Computed values

Crystal, Symmetry, Theory, Refractive index for 589 nm light polarised parallel to the a-axis, "n (E ∥ b, λ = 589 nm)", Refractive index along the c axis at 589 nm
orthorhombic Br8 Ca3 Li2, "Cmce, #64", r2SCAN+rVV10 shifted to the HSE06 gap, 1.78, 1.77, 1.77